Calculated properties

compound  space group  case  theory  remark  result
Mo2Ni3Pt3  R-3m  1 + 1 superlattice  PBEsol+SOC  -  DOS near E_F (about ±0.4 eV) 1.311 states/eV per atom; maximum absolute site-resolved orbital moment m_orb 0.019 Bohr magnetons
Ba₂Sr₂Pt₂AuZn  P6̄m2  superlattice with 2/2 periodicity  BLYP  -  DOS near E_F (about ±0.4 eV) 0.571 states/eV per atom
FrKAg2Te2  P-3m1  -  HSEsol  -  direction-averaged hole mass m_h (harmonic mean) 0.199 m₀
cubic calcium metagermanate perovskite  -  -  r2SCAN  doubtful  direction-averaged hole mass m_h (harmonic mean) 0.941 m₀
HfTiCo₂B₆  Amm2  superlattice with 1/1 periodicity  HISS  -  DOS near E_F (about ±0.4 eV) 0.119 states/eV per atom
MnFeNi₄GaSi  P4/mmm  superlattice with 1/1 periodicity  HSE06  -  total magnetic moment per atom 1.04 Bohr magnetons per atom
NiPdB  P4/nbm  superlattice with 2/2 periodicity  HSE06  -  ΔE_f -0.15 eV atom⁻¹
KScO₂  P6₃/mmc  -  DD-RSH-CAM  -  50th-percentile optical transition energy 12.03 eV
Ba₄ZnCd  P4/nmm  superlattice with 2/2 periodicity  PET-OMAD-S (machine-learned potential)  -  ΔE_f -0.14 eV atom⁻¹
Pd₂Pt₂NiCu₃  P4mm  superlattice with 1/1 periodicity  mBEEF  doubtful: it includes the strain energy of another functional's geometry  ΔE_f -0.13 eV atom⁻¹
SnGeS₄  I4̄  superlattice with 1/1 periodicity  PBEsol  -  electron effective mass m* 0.34 m₀
TaNb3Co4  I4mm  -  N12  -  DOS near E_F (about ±0.4 eV) 1.169 states/eV per atom
YLuNb₂O₈  P1̄  superlattice with 2/2 periodicity  HSE06  -  ΔE_f -3.35 eV atom⁻¹
PbCdSTe  R3m  -  LDA  -  V/N 30.3 A^3/atom
Bi₂TaNbO₈  P1̄  superlattice with 2/2 periodicity  r2SCAN  doubtful  electron effective mass m* 1.80 m₀
Na2RhSbSe4  P21/m  2 + 2 superlattice  BEEF-vdW  -  ΔE_f -0.63 eV atom⁻¹
Ti2CdAu  P21/m  4 + 4 superlattice  rMS-RPBEl  doubtful: it includes the strain energy of another functional's geometry  ΔE_f -0.27 eV atom⁻¹
HfTiGe₄  Amm2  -  MS2  -  DOS near E_F (about ±0.4 eV) 0.346 states/eV per atom
Ti₄GeC₂P  P6̄m2  -  LAK  -  DOS near E_F (about ±0.4 eV) 0.371 states/eV per atom
BaSrO₄  P1̄  superlattice with 2/2 periodicity  HSE06  -  average distance between Ba and its 8 nearest neighbours 2.734 angstrom
Ba₂CPNI₂  Cm  -  r2SCAN  -  calculated band gap 3.02 eV
NiCo3Al2  P4/mmm  -  PBEsol  -  calculated density 7.266 g/cc; mean nearest-neighbor separation 2.419 angstrom; unit cell dimension a 2.827 angstrom; c-axis lattice parameter 8.278 angstrom; average distance between Ni and its 8 nearest neighbours 2.391 angstrom
YCo₃Ni₂  P6/mmm  -  PBEsol  -  calculated density 8.120 g/cc; mean nearest-neighbor separation 2.460 angstrom; unit cell dimension a 4.781 angstrom; c-axis lattice parameter 3.957 angstrom; average distance between Co and its 8 nearest neighbours 2.402 angstrom
Mg₄Ru₂CuAg  P4/mmm  superlattice with 1/1 periodicity  r2SCAN  -  ΔE_f -0.02 eV atom⁻¹